First-principles data

Q: What does r²SCAN give for orthorhombic FeIn₂Sc (Cmcm, #63)?
A: The states at the Fermi level per eV per atom of its element (Sc 3d) is 0.66, the states at the Fermi level per eV per atom of its element (Fe 3d) is 0.86, the states at the Fermi level per eV per atom of its element (In 5s) is 0.021 and the states at the Fermi level per eV per atom of its element (In 5p) is 0.24.